{"formula": "Ti2PtAl3", "sg": "P63/mmc", "xc": "BEEF-vdW", "electronic density of states near the Fermi level (within about 0.4 eV) [states/eV per atom]": 0.868, "spin polarisation in the vicinity of the Fermi level [%]": -9.17, "highest spin moment of any atom [Bohr magnetons]": 0.504}
{"formula": "La3Cu4Al4", "sg": "I-42m, No. 121", "xc": "r2SCAN+rVV10", "electronic density of states near the Fermi level (within about 0.4 eV) [states/eV per atom]": 0.532}
{"formula": "CsHg", "sg": "P-1, No. 2", "case": "substitutional Cd on the Hg site (CdHg) (9-fold site), site fraction 1/16", "xc": "rev-vdW-DF2", "electronic density of states near the Fermi level (within about 0.4 eV) [states/eV per atom]": 0.726}
{"formula": "niobium carbide", "sg": "P6_3/mmc, No. 194", "xc": "vdW-DF3-opt2", "electronic density of states near the Fermi level (within about 0.4 eV) [states/eV per atom]": 0.392}